Computed values

| Formula | System | Method | Remark | Quadrupole coupling C_Q of ¹⁷O [MHz] |
|---|---|---|---|---|
| reduced-density amorphous InGaZnO$_{4}$ (ρ = 5.24 g cm⁻³) | O atom (bonded to 1 In and 2 Ga; 2.48 Å from the defect) at interstitial H (charge -1; as H on metal; nearest metals Ga at 1.6 Å, Ga at 1.8 Å, Ga at 2.6 Å, Zn at 2.7 Å and Zn at 3.4 Å) | LAK on r2SCAN geometries | such values missed their lab check; a learned potential made the glass; usually not the lowest form at this charge | 4.81 |